DFT results

Calculations on the reaction C2H5* → CH3CH* + H* on Ir(111) with harmonic transition-state theory on RPBE//rev-vdW-DF2 yield a log10 of the forward rate constant in s⁻¹ (200 °C) of 8.9, a log10 of the forward rate constant in s⁻¹ (300 °C) of 9.6, a log10 of the forward rate constant in s⁻¹ (400 °C) of 10.0 and a log10 of the backward rate constant in s⁻¹ (300 °C, per site at unit coverages) of 8.6.
With PBEsol on r2SCAN geometries, we obtain for a single interstitial Zn atom in a-Al2O3 (defect charge +1, EF at mid-gap, mean over cells (lowest-energy site in each)) (remark: not checked against measurements; a learned potential made the glass) a solution energy (against bulk Zn) of 1.48 eV and a solution energy (against a free Zn atom) of -0.10 eV.
With r2SCAN+rVV10, we obtain for the reaction OH(surface) + 1/2 Cl2(g) → Cl(surface) + 1/2 O2(g) + 1/2 H2(g) on α-cristobalite SiO2(101) featuring 4.9 non-geminal silanols per nm², after Cl-for-OH exchange of 3.7 per nm² (1.63 nm^2 surface supercell) (remark: not checked against measurements) a mean reaction energy (from zero up to this coverage) of 1.71 eV.
Calculations on an N vacancy near the interface of Si3N4 on the polar faces of Al0.25Ga0.75N (3.3 Å into the Al0.25Ga0.75N from interface 2, the N face, (000-1), of Al0.25Ga0.75N against Si3N4, at a site bonded to 1 Al + 3 Ga) with HISS (remark: one site in one model; a metastable level in HSE06; not converged with the cell's size; the same calculation in HSE06 missed its lab check) yield a transition level above valence band of Al0.25Ga0.75N (+3/+2) of 1.63 eV.
Calculations on the N_Al defect in aluminum nitride (total magnetization (μB): 1 for q = +3, 0 for q = +2, metastable minimum for q = +2) with HSE (remark: such values missed their lab check) yield a relaxation energy (charge +3, from the geometry of charge +2) of 0.86 eV, a Huang Rhys factor (charge +3, from the geometry of charge +2) of 14, an effective phonon energy (charge +3, along the +3/+2 configuration coordinate) of 55 meV, a relaxation energy (charge +2, from the geometry of charge +3) of 0.88 eV, a Huang Rhys factor (charge +2, from the geometry of charge +3) of 14 and an effective phonon energy (charge +2, along the +3/+2 configuration coordinate) of 58 meV.
Calculations on polar orthorhombic HfO2 (space group Pca2_1) with 3.12% of the cations replaced by Si and 3.12% by Ti (0 GPa, Hf30SiTiO64 quasirandom supercell, single configuration, single domain, 1-axis on the long axis, 3-axis on the polarization vector as defined from cubic fluorite) with r2SCAN+rVV10 (remark: not checked against measurements) yield an elastic constant C44 of 89 GPa, an elastic constant C55 of 73 GPa and an elastic constant C66 of 120 GPa.
With HSE, we obtain for a Si atom (bonded to 4 Si at 2.36 to 2.37 Å; 6.0 Å into the Si0.5Ge0.5 from the Si0.5Ge0.5/SiO2 interface at the channel's lower face) in a stack of HfO2/SiO2 on strained Si0.5Ge0.5(001) lattice-matched in plane to Si (remark: one small model of the interface; the alloy is an ordered stand-in) an intrinsic-atomic-orbital (IAO) charge of Si (ground state) of 0.00 e.
With optB88-vdW//rev-vdW-DF2, we obtain for the elementary step MoO(OH)* + H* → MoO* + H2O* on Mo(321) (remark: the same calculation in rev-vdW-DF2 missed its lab check; only an estimate, as no saddle converged) an activation barrier from the separately adsorbed reactants of 1.42 eV.
With r2SCAN+rVV10, we obtain for the reaction LaH* + F* + SiH4(g) → LaH2* + SiH3F(g) at a top La atom (originally bonded to 9 F) on (0001) LaF3 surface (1.33 nm^2 surface supercell) (remark: not checked against measurements) a reaction energy of the ligand's uptake of 1.32 eV.
With HSE06 on r2SCAN geometries, we obtain for an O atom (bonded to 1 Ga and 3 Zn; 2.90 Å from the defect) at interstitial H (charge -1; as a hydroxyl; nearest metals Zn at 2.5 Å, Zn at 2.6 Å, In at 2.7 Å, In at 2.8 Å and Zn at 2.9 Å) in a-In–Ga–Zn–O with cation ratio In:Ga:Zn = 1:1:4 (remark: such values missed their lab check; a learned potential made the glass; it may ionize in a larger cell; metals trap two of the electrons, and in HSE06 such forms are almost never as stable as charge +1) a quadrupole coupling C_Q of ¹⁷O of 2.62 MHz.
Calculations on the Co_Ge defect in zinc-blende Ge0.5Si0.5 with r²SCAN (remark: this charge state isn't settled) yield a distance from the Co atom to its nearest neighbour, Si (charge -1) of 2.17 Å and a displacement of the Co atom from the lattice site (charge -1) of 0.24 Å.
Calculations on a Zr atom (bonded to 4 Cl, and to 4 Al of the surface) of intact adsorbed ZrCl4 on bare Al(111) (coverage 0.91 per nm²) with RPBE ΔSCF on r2SCAN+rVV10 geometries (remark: not checked against measurements; less sure for a transition metal in a compound) yield a core-level Zr 3d5/2 binding-energy shift (relative to Zr bonded to 4 Cl in gaseous ZrCl4, after adding the adsorbate-free surface's work function) of -4.79 eV.
Calculations on gaseous TiF4(SMe2) (name: (dimethyl sulfide)tetrafluorotitanium) with B2GP-PLYP-D3(BJ)//ωB97X-D3(BJ) (remark: not checked against measurements) yield a vertical ionization energy of 10.02 eV, an adiabatic ionization energy (the cation is in loosely held pieces) of 8.87 eV, a vertical electron affinity of 0.42 eV, an adiabatic electron affinity of 1.33 eV and an anion vertical detachment energy of 2.13 eV.
With HSE06 on r2SCAN geometries, we obtain for a Zn atom (bonded to 5 O at 1.91 to 2.47 Å) in amorphous InGaZnO4 cooled from the melt at 270 K/ps (quenched sample no. 1, free of defects) (remark: such values missed their lab check; a learned potential made the glass) a quadrupole coupling C_Q of ⁶⁷Zn of 25.3 MHz.
Calculations on a vacancy of As next to a vacancy of Ga in zinc-blende GaAs (F-43m) (charge 0, atom: Ga with 3 As at 2.39 to 2.40 Å, 3.0 Å from the defect) with r2SCAN ΔSCF (remark: such values missed their lab check, which had only other elements; one k-point can split like atoms by about 0.3 eV) yield an initial-state part of the Ga 2p shift (relative to the perfect crystal) of 0.68 eV.
Calculations on interstitial Cu in wurtzite ZnO (P63mc) (charge +1, no free-carrier scattering, 1e20 defects/cm³) with PBEsol (partly with r2SCAN force constants) + T-matrix and Boltzmann transport (remark: the same calculation in r2SCAN missed its lab check on dopants that give free carriers; the defect's scattering is probably a little low; the longest shear waves are probably too slow) yield a mean phonon-defect scattering rate from the force-constant change alone (0.5 THz) of 0.036 ns⁻¹ and a mean phonon-defect scattering rate from the force-constant change alone (1 THz) of 0.78 ns⁻¹.
Calculations on AlClI3* ⟶ AlClI2* + I* at the Al-terminated (110) facet of γ-phase TiAl with harmonic transition-state theory on optB88-vdW//rev-vdW-DF2 (remark: the same calculation in rev-vdW-DF2 missed its lab check on barriers; only an estimate, as no saddle converged) yield a log10 of the backward rate constant in s⁻¹ (300 °C, per site at unit coverages) of 6.1.
Calculations on the Σ = 9 (114) symmetric tilt boundary about [1-10] in bcc tungsten decorated with interstitial oxygen (1 O atom per 0.21 nm² of GB, loaded normal to the GB at 0 K, lateral dimensions fixed, 34-site bicrystal, minimum width 4.5 Å, GB spacing 13 Å, strain relative to the clean bicrystal length, tension positive) with RPBE (remark: not fully relaxed) yield a normal stress (at 15% strain) of 12.7 GPa.
With r2SCAN + T-matrix and Boltzmann transport, we obtain for the Co_Mg defect in magnesium oxide (defect charge +1, concentration 1e20 cm⁻³, carrier-phonon scattering not included) (remark: this method missed its lab check on dopants that give free carriers; the defect's scattering is probably a little low) a lattice thermal conductivity at 300 K (free paths limited by boundaries to 20 nm) of 18.0 W/(m K), a lattice thermal conductivity at 300 K (free paths limited by boundaries to 100 nm) of 28.8 W/(m K) and a lattice thermal conductivity at 300 K (free paths limited by boundaries to 1000 nm) of 38.8 W/(m K).
With HSE06 on r2SCAN+rVV10 geometries, we obtain for wurtzite AlN with Mg on 8.33% of the cation sites and Zr on 8.33% of the cation sites ((0001) film at -1% biaxial strain, one quasi-random Al40Mg4Zr4N48 cell) (remark: this method missed its lab check) a theoretical band gap (counting any defect levels) of 3.76 eV.
With DD-PBE0 on HSE06 geometries, we obtain for the O_C–B_C pair in 4H-silicon carbide (4H polytype, charge 0, spin 1/2, on the hexagonal site of C and the quasi-cubic site of C, about Cs symmetry, nucleus: Si with 4 C at 1.88 to 1.89 Å, 2.91 Å from the atom with the most spin) (remark: the isotropic part lacks core polarization) an isotropic ²⁹Si hyperfine coupling a of -20.8 MHz and an axial ²⁹Si hyperfine coupling b (A∥ = a + 2b) of -2.12 MHz.
With r²SCAN, we obtain for Cu impurity in tantalum nitride (No. 187) (Δμi ≤ 0 and vacancy E_f ≥ 0 as the only bounds on the rich limits, no limits from other compounds) (remark: this method missed its lab check; may not be converged with the cell's size; this route is in doubt) an equilibrium activation energy of diffusion by N vacancies, from its most stable site (Ta-rich) of 7.25 eV and an equilibrium activation energy of diffusion by N vacancies, from its most stable site (N-rich) of 15.21 eV.
Calculations on one N atom replacing one O atom in amorphous In-Ga oxide (In:Ga atomic ratio 3:1) (original O-site coordination: 1 Ga + 3 In at 1.97, 2.12, 2.19 and 2.32 Å, respectively) with r²SCAN (remark: a learned potential made the glass; not checked against measurements, and a related check on crystals missed; the RPA puts such levels lower in energy; one site in one model) yield a transition level below conduction band (+1/-1) of 0.13 eV.
With r2SCAN+rVV10, we obtain for the reaction Be (adatom) + In (top layer) → Be (top layer) + In (adatom) (an adatom's exchange into the top layer) on bare InP(110) surface (periodic surface cell, 1.47 nm²) a zero-point correction to the activation barrier of -0.02 eV and a zero-point correction to the reaction energy of 0.00 eV.
Calculations on InBa (No. 63) (r²SCAN geometry, c < a < b setting) with HSE yield a ballistic conductance per area (across the (001) plane) of 0.123 ×10¹⁵ S/m², a ballistic conductance per area (across the (100) plane) of 0.115 ×10¹⁵ S/m², a ballistic conductance per area (across the (010) plane) of 0.104 ×10¹⁵ S/m², a ballistic conductance per area (across the (110) plane) of 0.118 ×10¹⁵ S/m², a ballistic conductance per area (across the (101) plane) of 0.129 ×10¹⁵ S/m² and a ballistic conductance per area (across the (011) plane) of 0.123 ×10¹⁵ S/m².
With r²SCAN, we obtain for Sn-doped InAs (F-43m, 6.25% of In sites substituted, 1.1×10²¹ cm⁻³) (neutral dopants in a periodic supercell, lattice constants fixed at the undoped r2SCAN+rVV10 values, without SOC) (remark: not checked against measurements; the sampled k-points may miss some valleys) a Fermi level above the conduction band edge (undoped host with as many electrons in jellium) of 1.451 eV.
With PBE0-D3(BJ)//ωB97X-D3(BJ), we obtain for gaseous WI3 (name: tungsten triiodide) (remark: not checked against measurements; a ground state's spin is unsure) an adiabatic ionization energy of 7.62 eV.
Calculations on a C atom (bonded to 3 H and C) of intact adsorbed EtOH on clean monoclinic ZrO2(-111) surface (at a coverage of 0.75/nm²) with r2SCAN ΔSCF on r2SCAN+rVV10 geometries (remark: not checked against measurements) yield a core-level C 1s binding-energy shift (relative to C bonded to 3 H and C in gaseous EtOH) of -0.35 eV, an initial-state part of the C 1s shift (relative to C bonded to 3 H and C in gaseous EtOH) of 0.89 eV and a final-state (screening) part of the C 1s shift (relative to C bonded to 3 H and C in gaseous EtOH) of -1.24 eV.
With r²SCAN, we obtain for the Al-terminated θ-CuAl2(110) / 4 atomic planes of bcc Mo(110) / Al-terminated θ-CuAl2(110) junction (bottom/middle/top, surface cell ratio 5:15:5, ε_max = 3.6%, in-plane rotation of close-packed rows between adjacent crystals 2° (lower interface), 2° (upper interface)) (remark: an idealized interface) an interlayer spacing (between the Mo and the upper CuAl2) of 2.09 Å, a shortest Mo-Al distance (between the Mo and the upper CuAl2) of 2.58 Å and a shortest Mo-Cu distance (between the Mo and the upper CuAl2) of 2.62 Å.
Calculations on gaseous GeH3(NHMe) (name: (methylamino)germane) with ωB97X-D3(BJ) yield a shortest Ge-H distance (center to ligand) of 1.534 Å, a longest Ge-H distance (center to ligand) of 1.546 Å, a Ge-N distance of 1.838 Å, a smallest H-Ge-H angle of 108 degrees, a largest H-Ge-H angle of 111 degrees and a smallest H-Ge-N angle of 107 degrees.
Calculations on an O atom (neighbours Zn at 2.00 Å (which has 4 O), Zn at 2.02 Å (4 O), Zn at 2.09 Å (4 O), In at 2.20 Å (6 O); 3.44 Å from the defect) at an O vacancy (charge 0; the missing O was bonded to 1 In and 3 Zn; nearest metals In at 1.7 Å, Zn at 1.7 Å, Zn at 1.7 Å, Zn at 2.6 Å and Zn at 3.3 Å) in non-crystalline In-Zn oxide of metal composition In:Zn = 1:1 with LAK with a full core hole on r2SCAN geometries (remark: such values missed their lab check; a learned potential made the glass) yield a shift of the onset of the O K-edge absorption (relative to the same atom without the defect) of 0.33 eV and a shift of the centroid of the O K-edge absorption (relative to the same atom without the defect) of -0.19 eV.
With ωB97M-V/SMD//B3LYP-D4 with no outer waters, we obtain for the aqueous conversion of [Cu(C6H5O7)(H2O)]²⁻ (roughly tetrahedral, singlet, ligand bound by 1 alcohol OH and 2 carboxyl O, protonated at coordinated alcohol O) to [Cu(C6H5O7)(H2O)]²⁻ (T-shaped, singlet, ligand bound by 1 alcohol OH and 1 carboxyl O, protonated at coordinated alcohol O) (ligand, in any protonation state: citrate) (remark: not checked against measurements) a standard Gibbs energy change at 25 °C of 7.6 kJ/mol.